Cp-covered Al-terminated Ni2Al3(10-11), in-plane cell area 1.21 nm² by optB88-vdW//rev-vdW-DF2 (remark: not checked against measurements) -> average formation energy per adsorbate at a coverage of 0.8 nm⁻², relative to gas-phase CH4 and H2 4.22 eV, average formation energy per adsorbate at a coverage of 1.7 nm⁻², relative to gas-phase CH4 and H2 4.34 eV, average formation energy per adsorbate at a coverage of 2.5 nm⁻², relative to gas-phase CH4 and H2 4.49 eV, average formation energy per adsorbate at a coverage of 3.3 nm⁻², relative to gas-phase CH4 and H2 4.72 eV, average formation energy per adsorbate at a coverage of 4.1 nm⁻², relative to gas-phase CH4 and H2 5.09 eV, average formation energy per adsorbate at a coverage of 5.0 nm⁻², relative to gas-phase CH4 and H2 5.45 eV
EtCp-covered CoSi2(110) with Co/Si termination, in-plane cell area 1.21 nm² by RPBE//rev-vdW-DF2 (remark: not checked against measurements; lies above a mixture of thinner and denser layers in rev-vdW-DF2) -> average formation energy per adsorbate at a coverage of 4.1 nm⁻², relative to gas-phase CH4 and H2 9.08 eV